{"compound": "tetragonal Mn6SiSnC2", "space_group": "#123", "system": "in the Mn6GaSnC2 lattice", "method": "LDA", "DOS within ~0.2 eV of EF [states/eV per atom]": 0.730, "spin polarization near EF [%]": -33.69, "max. atomic spin moment ms [Bohr magnetons]": 0.945}
{"compound": "hexagonal InSbS2", "space_group": "#187", "method": "PBE", "remark": "doubtful: it includes the strain energy of another functional's geometry", "ΔHf [eV atom⁻¹]": -0.02}
{"compound": "trigonal SnSi2", "space_group": "#164", "method": "r2SCAN", "ΔHf [eV atom⁻¹]": 0.21}
{"compound": "monoclinic MgCd2ZnS4", "space_group": "#8", "method": "PBE0", "theoretical bandgap [eV]": 3.51}
{"compound": "VSiC2", "space_group": "P3m1", "method": "PET-OMat-S (machine-learned potential)", "volume per atom [Å³/atom]": 11.1}
{"compound": "tetragonal MgLaLuO4", "space_group": "#107", "system": "at 4.5 GPa", "method": "PBEsol", "relative volume variation [%]": -2.752}
{"compound": "tetragonal CoAgCu3", "space_group": "#107", "system": "(001) biaxial strain, ε = -0.8%", "method": "PET-OMat-S (machine-learned potential)", "volume per atom [Å³/atom]": 12.8}
{"compound": "Fe3CoPt4Ni4", "space_group": "Pmm2", "method": "PBEsol", "remark": "doubtful: it includes the strain energy of another functional's geometry", "ΔHf [eV atom⁻¹]": -0.13}